First-principles data

Q: What does HSE06 give for scandium indium oxide (ScInO₃) (space group P6₃cm)?
A: The net spin moment is 0.00 μ_B/atom.

Q: What does r2SCAN+rVV10 give for Ti₂NbZn intermetallic (space group I4/mmm) (remark: the magnetic order is undecided)?
A: The net spin moment is 0.00 μ_B/atom.